O-vacancy–2H complex near the interface of an amorphous HfO2 overlayer on monolayer WS2, 1.1 Å into the a-HfO2 from interface 1 / TASK (remark: one site in one model; the passivant doesn't stay bonded at the defect; the defect moves or rebonds away from this site; the same calculation in HSE06 missed its lab check) / transition level above valence band of monolayer WS2 (+4/+2) 1.71 eV